DFT results

Task: estimate the PBEsol on HSE06 geometries result for S_As-Va_Ga in ZB gallium(III) arsenide (charge 0, spin 1, about Cs symmetry, nucleus: As with 4 Ga at 2.45 to 2.48 Å, 4.11 Å from the atom with the most spin, mean of 2 alike) (remark: the ground state is unsure; the isotropic part lacks core polarization; in a test radical the isotropic part was over 25% off the all-electron value).
Answer: ⁷⁵As isotropic hfcc 10.3 MHz and b(⁷⁵As) (anisotropic hf term, A∥ = a + 2b) 6.75 MHz